Calculated properties

1. C12H9ClMnN8 (P-1): r²SCAN+rVV10 shifted to the HSE06 gap static refractive index n(0) 1.92, ε$_{inf}$ 3.69, index of refraction at 589 nm 2.02, zero-frequency electronic birefringence Δn(0) 0.520, Δn at 589 nm 0.642, absorption threshold for vertical transitions at α = 1 μm⁻¹ 2.33 eV
2. CaMo$_{2}$O(PO$_{4}$)$_{2}$ (Pnma, #62): r²SCAN+U average volume per atom 12.8 A^3/atom
3. Ag14AuZn (Amm2): DFT (r2SCAN) DOS at the Fermi level 0.26 per eV per atom
4. Mn4Co5Zn (P4/mmm): DFT (r2SCAN) zz component of the Zn electric-field-gradient tensor in its principal axis system -1.50 ×10²¹ V/m², Zn-site field-gradient asymmetry parameter 0.00, magnitude of C$_{Q}$(Zn) 4.42 MHz, highest NQR transition frequency for Zn 1.33 MHz